Calculated properties

crystal  space group  system  theory  remark  substitution energy [eV]
RhCo8S8  I4/mmm  N substituting for S (5-fold site), 1 in 16  r2SCAN  -  2.60
YSc3Cu4  P4/mmm  substitutional Nb on the Sc site (site 3 of 3), 1-in-12 replacement  r2SCAN+SOC  -  1.15
In4AlP3Sb2  I-4m2  substitutional Ge on the Sb site, 1-in-6 replacement  HSE06  doubtful: it includes the strain energy of another functional's geometry  0.96
Pb7S4Se3  C2/m  Cl substituting for Se (site 2 of 2), 1 in 9  PET-OMat-S (machine-learned potential)  -  -0.87
OsRuP4  P2/m  Mn substituting for Ru, 1 in 8  r2SCAN  -  1.03
gamma-TaNO  -  substitutional Ir on the Ta site (next to 3 N and 3 O), 1-in-12 replacement  r2SCAN  -  8.02
Sc4Si3  I-43d  Ge substituting for Si, 1 in 12  HSE06  -  -0.30
TiCoPdGa  I-4m2  Ge substituting for Ga, 1 in 8  r2SCAN  -  0.46
zinc-blende MgSe  -  substitutional W on the Mg site, 1-in-27 replacement  r2SCAN+D3(BJ)  doubtful: it includes the strain energy of another functional's geometry  6.40
MnPS3  C2/m  substitutional Sn on the Mn site, 1-in-6 replacement  MACE-MPA-0 (machine-learned potential)  doubtful: it includes the strain energy of another functional's geometry  0.82
PtAgO2  P2/m  Pd substituting for Ag (site 2 of 2), 1 in 6  HSE06  -  0.34
HP3-SiS2  -  substitutional Cr on the Si site, 1-in-8 replacement  PBEsol  -  1.93